r²SCAN predicts that La6In2NF (Fm-3m) has a density of states within about 0.4 eV of the Fermi level of 0.691 states/eV per atom. r²SCAN gives neutral rhodium on the palladium site (RhPd) (site 2 of 3) in Ca4RhPd3 (P4/mmm) (32-atom cell) a density of states within about 0.4 eV of the Fermi level of 0.381 states/eV per atom. HSE06 predicts that Sc2PdAg (Fm-3m) has a density of states within about 0.4 eV of the Fermi level of 0.571 states/eV per atom. r²SCAN predicts that a neutral vacant tellurium site (VTe) in La6IrTe2 (P31m) (27-atom cell) has a density of states within about 0.4 eV of the Fermi level of 1.082 states/eV per atom. HSEsol gives Nb3Se4 (P63/m) a density of states within about 0.4 eV of the Fermi level of 0.272 states/eV per atom. SG4 predicts that P substituting for O (site 4 of 4) in Ba2V5O9 (P4/mmm) (1 in 18) has a density of states within about 0.4 eV of the Fermi level of 0.415 states/eV per atom. HSE06 predicts that Fe10GaAl5 (C2) has a density of states within about 0.4 eV of the Fermi level of 0.326 states/eV per atom, a spin polarisation near the Fermi level of -45.90 % and a largest spin moment on one atom of 2.902 μB. vdW-DF3-opt1 gives NbWGeSi3 (P4mm) a density of states within about 0.4 eV of the Fermi level of 0.261 states/eV per atom. r²SCAN gives palladium substituting for nickel (PdNi) in Ti2Ni (Fd-3m) (1 in 8) a density of states within about 0.4 eV of the Fermi level of 1.201 states/eV per atom. optPBE-vdW predicts that lead substituting for gallium (PbGa) (next to 1 P and 3 Sb) in InGa4P2Sb3 (Cm) (1 in 12) has a density of states within about 0.4 eV of the Fermi level of 0.145 states/eV per atom. HSE06 gives a neutral vacant hafnium site (VHf) in LaHf2Zn9 (R-3m) (36-atom cell) a density of states within about 0.4 eV of the Fermi level of 0.456 states/eV per atom. HSE06 predicts that germanium substituting for aluminum (GeAl) in PtPdAgAl (P4mm) (1 in 8) has a density of states within about 0.4 eV of the Fermi level of 0.228 states/eV per atom. GGA-PBEsol gives Mg2Ni10AsP3 (C2) a density of states within about 0.4 eV of the Fermi level of 0.573 states/eV per atom, a highest zone-centre vibration of the computed cell of 454.7 cm⁻¹ and an energy of mixing from MgNi5P2 and MgNi5As2 in the Immm structure of 3.457 meV/atom. GGA-PBEsol predicts that OsAl2B2 (P4/mbm) has a density of states within about 0.4 eV of the Fermi level of 0.248 states/eV per atom. HISS gives V3B2 (P4/mbm) a density of states within about 0.4 eV of the Fermi level of 0.226 states/eV per atom. GGA-PBEsol gives calcium substituting for lanthanum (CaLa) in LaRh3Ga2 (P6/mmm) (1 in 6) a density of states within about 0.4 eV of the Fermi level of 0.514 states/eV per atom. LDA gives Ba2IrCu (R3m) a density of states within about 0.4 eV of the Fermi level of 0.705 states/eV per atom. r²SCAN gives a neutral Sr vacancy in SrCa2YPt (P4/mmm) (30-atom cell) a density of states within about 0.4 eV of the Fermi level of 0.757 states/eV per atom. AM05 predicts that Pt substituting for Co in SrCoRuGe2 (I-4m2) (1 in 5) has a density of states within about 0.4 eV of the Fermi level of 0.483 states/eV per atom. r²SCAN gives a neutral vacant hafnium site (VHf) in Cr4Hf2Ge5 (Ibam) (44-atom cell) (remark: doubtful) a density of states within about 0.4 eV of the Fermi level of 0.609 states/eV per atom, a spin polarisation near the Fermi level of 15.59 %, a net spin moment of the cell of 18.15 μB and a largest spin moment on one atom of 2.576 μB. GGA-PBEsol gives W substituting for Mn in B2 NiMn (Pm-3m) (6.25% W) a density of states within about 0.4 eV of the Fermi level of 0.961 states/eV per atom, a spin polarisation near the Fermi level of -29.34 %, a net spin moment of the cell of 61.14 μB and a largest spin moment on one atom of 3.392 μB. HSE03 predicts that CaAuF4 (I4/mcm) (remark: doubtful: the average over energy may be far from the value at the Fermi level itself, and can even change the other way) has a density of states within about 0.4 eV of the Fermi level of 0.425 states/eV per atom. BEEF-vdW predicts that Y2Ga2S (C2/m) has a density of states within about 0.4 eV of the Fermi level of 0.247 states/eV per atom. optB88-vdW gives neutral boron at an interstitial site (B_i) in HfTiMo2N2 (Pm) (24-atom cell) a density of states within about 0.4 eV of the Fermi level of 0.482 states/eV per atom.